Computed values

Within r2SCAN+rVV10, pyrite-type CdSe2 [Pa-3] is found to have a lowest optical vibration at Γ of 41 cm⁻¹ and a highest vibration at Γ, with the longitudinal shift of 272 cm⁻¹.

SrNi2(AsO4)2 [R-3] was studied in r2SCAN+U, where its lowest optical vibration at Γ equals 66 cm⁻¹.